Simulation summary

crystal & symmetry & system & method & remark & result \\
\hline
W-Ag compound W$_{2}$Ag & #69 & uniaxial strain ∥ [100]: -1.5% & PET-OMAD-S (machine-learned potential) & - & strain energy 2.104 meV/atom; σ (uniaxial, tension positive) -2.825 GPa \\
CaF$_{2}$ (calcium fluoride) & #62 & uniaxial strain ∥ [010]: -2% & PET-OMat-S (machine-learned potential) & - & strain energy 1.457 meV/atom; σ (uniaxial, tension positive) -1.784 GPa \\
Co-Rh-Cu-Al compound CoRh$_{2}$CuAl$_{8}$ & #65 & biaxial ε$_{∥}$ = -3%, (100) plane & CHGNet 0.3.0 (machine-learned potential) & doubtful: it relaxed to a cell whose proportions differ from the given one's by over 8% & strain energy 11.47 meV/atom; mean in-plane normal stress in the tension-positive convention -3.806 GPa \\
Nb2Mo4IrPt & Pm & -1.6% uniaxial strain along [010] & PET-OMAD-S (machine-learned potential) & - & strain energy 4.635 meV/atom; σ (uniaxial, tension positive) -5.952 GPa \\
Ge3Si & Cm & +4.5% shear strain between [001] and [010] & MACE-MPA-0 (machine-learned potential) & - & strain energy 7.882 meV/atom; stress in shear 2.485 GPa \\
YRu$_{3}$SnSi (yttrium ruthenium tin silicide) & #187 & biaxial ε$_{∥}$ = +1.2%, (0001) plane & PET-OMat-S (machine-learned potential) & - & strain energy 3.256 meV/atom; mean in-plane normal stress in the tension-positive convention 2.378 GPa \\
Ag-Cu-In compound Ag$_{3}$CuIn$_{4}$ & #25 & biaxial ε$_{∥}$ = +1.5%, (001) plane & PET-OMat-S (machine-learned potential) & - & strain energy 2.131 meV/atom; mean in-plane normal stress in the tension-positive convention 1.058 GPa \\
ordered Mo$_{0.75}$W$_{0.25}$S$_{2}$ & - & freestanding sheet, under an in-plane biaxial strain of +0.8% & GFN1-xTB (tight binding) & - & strain energy 1.409 meV/atom; average in-plane stress (tensile positive) 0.899 N/m \\